First-principles data

| compound | space group | theory | bulk modulus K [GPa] |
|---|---|---|---|
| HgF$_{2}$·H$_{2}$O | P2$_{1}$/c, No. 14 | r²SCAN+rVV10 | 39 |
| BaLa2SbTe2 | P-3m1 | r²SCAN+rVV10 | 49 |
| Zr$_{3}$Ir$_{3}$GaSi$_{2}$ | P-62m, No. 189 | GGA-PBEsol | 214 |
| HoHfPt$_{6}$ | P4/mmm, No. 123 | r²SCAN | 219 |
| K$_{2}$NaSrCaY$_{3}$Mn$_{4}$O$_{16}$ | P-1, No. 2 | r²SCAN | 130 |
| NaSc2Zr2C3Cl2 | R-3m | r²SCAN+rVV10 | 112 |
| In$_{2}$Mo$_{5}$O$_{10}$ | P-1, No. 2 | r²SCAN | 174 |
| PbAs2O6 | P63/mcm | r²SCAN | 129 |